First-principles data

InMgY₂C [P4/mmm]; DFT-r2SCAN; interband imaginary permittivity ε″ at 0.5 eV: 13; interband imaginary permittivity ε″ at 0.75 eV: 18; interband imaginary permittivity ε″ at 1 eV: 16; interband imaginary permittivity ε″ at 1.25 eV: 16; interband imaginary permittivity ε″ at 1.5 eV: 13; interband imaginary permittivity ε″ at 2 eV: 12
BeZnSe₂ [Pmn2₁]; DFT-r2SCAN; Zn 3d orbital occupancy per atom: 10; centre of gravity of the occupied Zn 3d states with respect to the top of the valence band: -6.51 eV; Se 4p orbital occupancy per atom: 4.8; centre of gravity of the occupied Se 4p states with respect to the top of the valence band: -2.75 eV
MnPt4Cu3 [I4/mmm]; DFT-r2SCAN; Mn-3d N(EF) per eV per Mn atom: 0.22; Pt-5d N(EF) per eV per Pt atom: 0.38; Cu-3d N(EF) per eV per Cu atom: 0.21
Hf2Pt2GaBi [I-42d]; DFT-r2SCAN; electron effective mass mn* (density of states): 0.78 m₀; effective density of states in the conduction band at 300 K: 1.7e+19 cm^-3; energy separation between the two lowest conduction bands: 0.29 eV; hole eff. mass: 0.71 m₀; density-of-states mass md* for holes: 2.1 m₀; effective density of states at the valence band edge at 300 K: 7.4e+19 cm^-3